Task: estimate the r2SCAN+rVV10 result for a free-standing (100) film of 6 cation layers cut from β (C2/m) Ga2O3 (indexed on a 12.2 × 3.0 × 5.8 Å cell, 2×1 cell, bare, doped with 1 Al for Ga per 35 Å² cell, dopants in the middle layers) (remark: not checked against measurements).
Answer: solution energy (taking up corundum and giving off β-Ga2O3) 0.106 eV per Al and vacuum-level step change abs(ΔE_vac(doped) − ΔE_vac(undoped)) 0.12 eV

Task: estimate the PBEsol on r2SCAN+rVV10 geometries result for an isolated slab with 6 metal-atom layers built from bulk ferroelectric Pca21 ZrO2 in the (111) orientation (P along c, +P face capped with 1 OH⁻ and −P face with 1 H⁺, 2 Al substituting Zr plus 1 O vacancy per 46 Å² cell, dopants in the top cation layer of the −P face) (remark: not checked against measurements; includes a lasting rearrangement of the host).
Answer: energy of solution with corundum consumed and monoclinic ZrO2 released 0.659 eV per Al

Q: What does PBEsol on r2SCAN+rVV10 geometries give for an isolated slab with 6 metal-atom layers built from bulk ferroelectric Pca21 HfO2 in the (100) orientation (polar axis c, 1×2 cell, bare, doped with 1 Al for Hf and 1 F for O per 51 Å² cell, dopants in the middle layers) (remark: not checked against measurements; the doped film is only metastable; includes a rearrangement of a face)?
A: The solution energy per aluminium atom from corundum and HF, releasing monoclinic HfO2 and H2O is -0.087 eV per Al and the vacuum-level step change abs(ΔE_vac(doped) − ΔE_vac(undoped)) is 0.15 eV.

Task: estimate the r2SCAN+rVV10 result for the 6-cation-layer rutile (P42/mnm) TiO2(110) slab in vacuum (2×1, bare, 2 Al for Ti and 1 O vacancy per cell (38 Å²), dopants in the cation layer just beneath the outermost one) (remark: not checked against measurements).
Answer: solution energy (taking up corundum and giving off rutile TiO2) 1.015 eV per Al and doping-induced change in the vacuum level difference (dopant-side surface minus opposite surface) 0.52 eV